When chlorine substituting for sulfur (Cl<sub>S</sub>) in monoclinic PtS<sub>2</sub>Te<sub>3</sub>Y<sub>6</sub> (space group C2/m, monoclinic) (1 in 8) is calculated with DFT-HSE06, the density of states within about 0.4 eV of the Fermi level is 0.320 states/eV per atom.

When orthorhombic Ag<sub>2</sub>InMgSr<sub>12</sub> (space group Cmmm, orthorhombic) is calculated with optPBE-vdW, the density of states within about 0.4 eV of the Fermi level is 1.037 states/eV per atom.